DFT results

Q: What does DFT-PBE give for ordered Bi₂Te₁.₂₅S₁.₇₅ (space group #6)?
A: The formation energy from the elements is -0.27 eV atom⁻¹.

Q: What does DFT-r2SCAN give for η-Hf₃N₂ (space group #166)?
A: The bulk elastic modulus is 223 GPa.